* Cu3IrGa8 [Pm-3m]: GGA-PBEsol (remark: doubtful) density of states within about 0.4 eV of the Fermi level 0.379 states/eV per atom
* Co3Sb [Pm-3m]: GGA-PBEsol formation energy 0.03 eV per atom